Computed values

When the Au$_3$InSb$_2$(100) surface [I4/mmm] (4.0 Å thin film) is calculated with BEEF-vdW (remark: doubtful: it includes the strain energy of another functional's geometry), the specific surface energy is 0.37 J m⁻².
We ran MACE-MPA-0 (machine-learned potential) on the Sr$_4$Au$_2$N(100) surface [I4/mmm] (10.1 Å thin film) and found that its specific surface energy is 0.34 J m⁻².
We ran r2SCAN meta-GGA on the (100) surface plane of FeAsO$_4$ (iron(III) arsenate) [Pmn2$_1$] (5.8 Å thin film) (remark: not the ground state) and found that its specific surface energy is 0.70 J m⁻².
We ran r2SCAN meta-GGA on the (110) surface of FePt5Zn4 [P4/mmm] (7.9 Å film) and found that its specific surface energy is 1.89 J m⁻².